HSE06 gives FeNi4 (Immm) a volume of 11.3 Å^3/atom. vdW-DF2 gives TaW4Mo (Cmm2) a volume of 17.3 Å^3/atom. MS-PBEl gives HfTiWSi6 (P2) (remark: doubtful: it includes the strain energy of another functional's geometry) a ΔEf of -0.39 eV/atom. PET-OMAD-S (machine-learned potential) predicts that Ta2NbWO6 (R3) (remark: without LO-TO splitting) has a highest optical phonon frequency at Γ of 639 cm-1. PBEsol predicts that Lu3FeSb (Pm-3m) has a density of states within about 0.2 eV of the Fermi energy of 0.998 states/eV per atom, a G_VRH of 28.44 GPa, a Hill-averaged Young's modulus of 74.38 GPa, a polycrystalline Poisson's ratio ν (Hill average) of 0.308, a speed of sound (longitudinal, polycrystalline) of 3.237 km/s and a vt (polycrystal) of 1.706 km/s. PBEsol gives AlB2-type titanium diboride (P6/mmm) ((10-10) in-plane biaxial strain of +2.4%) a minimum optical phonon frequency ω_min at the Γ point (imaginary modes negative) of 477.5 cm-1. PET-OMat-S (machine-learned potential) gives CaPbSe2 (R-3m) a compression modulus of 48 GPa. PBEsol predicts that Ag2Ga2SeSTe2 (C2) (+0.5% biaxial strain in the (001) plane) has a volume of 25.9 Å^3/atom.